Task: estimate the SevenNet-0 (machine-learned potential) result for Na$_4$BaAs$_2$ (space group R$\bar{3}$m) (+3% isotropic strain within the (10$\bar{1}$0) plane).
Answer: total energy per atom referenced to zero strain 4.901 meV per atom and mean biaxial stress (tension positive) 0.921 GPa

Q: What does GAM give for HfTa$_3$Nb$_3$C$_7$ (space group R3m) (under 7.5 GPa)?
A: The DOS within ~0.4 eV of E$_F$ is 0.312 states/eV per atom.

Task: estimate the DFT (r2SCAN) result for VSn$_3$S$_5$Se$_3$ (space group Cm).
Answer: volume per atom 24 Å^3/atom

Q: What does DFT (PBEsol) give for Ga$_2$Al$_3$P$_5$ (space group R3m) (under uniaxial strain of +3.6% in the [11$\bar{2}$0] direction, other dimensions fixed)?
A: The electron effective mass m* is 0.35 m0.

Task: estimate the DFT (r2SCAN) result for C$_3$H$_5$NS$_2$ (space group P$\bar{1}$) (under 4.5 GPa).
Answer: electron effective mass m* 1.93 m0

Task: estimate the DFT (r2SCAN) result for BaSrBi4O12 (space group C2/m) (-1.6% biaxial strain in the (001) plane).
Answer: a 12.26 Å, cell parameter along the b axis 9.558 Å, lattice parameter c 5.670 Å, density 6.968 g/cm3, average nearest-neighbor distance ⟨d$_{NN}$⟩ 2.162 Å and shortest center-to-vertex distance in the Bi coordination polyhedron 2.095 Å

Q: What does hybrid DFT (HSE06) give for CrInTe$_4$ (space group P2/m) (under uniaxial strain of -4.5% in the [010] direction, other dimensions fixed)?
A: The DOS within ~0.4 eV of E$_F$ is 0.183 states/eV per atom, the highest spin magnetic moment among all atomic sites is 3.309 μB and the σ$_{uniaxial}$ (tensile > 0) is -3.881 GPa.

Q: What does hybrid DFT (HSE06) give for CsHgN$_3$O$_6$ (space group R3) (-3% isotropic strain within the (0001) plane) (remark: doubtful)?
A: The directionally averaged hole effective mass (harmonic mean) is 1.214 m0.

Task: estimate the SevenNet-0 (machine-learned potential) result for PbMgSSe (space group R3m) (R3m-ordered, unlike-pair fraction 50%).
Answer: volume per atom 24 Å^3/atom

Task: estimate the DFT (PBEsol) result for Ta$_3$HfO$_8$ (space group I4/mmm).
Answer: DOS within ~0.4 eV of E$_F$ 0.898 states/eV per atom

Task: estimate the DFT (PBEsol) result for Y$_2$WMoSi$_2$C (space group Cm) (-2% strain applied along the [001] axis).
Answer: volume per atom 17 Å^3/atom

Task: estimate the hybrid DFT (HSE06) result for Cd$_3$Be$_2$STe$_4$ (space group Cm).
Answer: electron effective mass m* 0.17 m0

Task: estimate the MS1 result for fluorite-type PtSn$_2$ (space group Fm$\bar{3}$m) (-1.5% isotropic strain within the (111) plane).
Answer: DOS within ~0.2 eV of E$_F$ 0.316 states/eV per atom, average electron speed at the Fermi level 8.783 10⁵ m/s, total energy per atom referenced to zero strain 5.045 meV per atom and mean biaxial stress (tension positive) -2.237 GPa

Q: What does hybrid DFT (HSE06) give for Ti2N2O (space group P-3m1) (remark: doubtful: the cell is unstable against strain in DFT)?
A: The single-crystal elastic constant C11 is 373.0 GPa, the single-crystal elastic constant C12 is 218.0 GPa, the single-crystal elastic constant C13 is 158.8 GPa, the single-crystal elastic constant C33 is 296.9 GPa and the single-crystal elastic constant C44 is 95.69 GPa.

Q: What does Hartree-Fock give for Li$_2$CuSbS$_4$ (space group Pc) (-1% isotropic strain within the (001) plane)?
A: The E$_{onset}$ (α = 10 μm⁻¹) is 9.055 eV, the reflectivity R(λ = 589 nm) is 8.656 %, the refractive index n (λ = 589 nm) is 1.834, the Im(ñ) at 589 nm is 0.000, the refractive index n (λ = 193 nm) is 2.012 and the Im(ñ) at 193 nm is 0.000.

Q: What does SevenNet-l3i5 (machine-learned potential) give for AgCu4CoSn2 (space group Pmm2) (+1% biaxial strain in the (010) plane)?
A: The volume per atom is 15 Å^3/atom.